Calculated properties

SevenNet-l3i5 (machine-learned potential) predicts that MoNb4Si3 (I4/mcm) has a G_Hill of 77.94 GPa, an E_VRH of 205.5 GPa, an elastic stiffness coefficient c11 of 333.9 GPa, an elastic stiffness coefficient c12 of 112.7 GPa, an elastic stiffness coefficient c13 of 133.8 GPa and an elastic stiffness coefficient c33 of 270.2 GPa.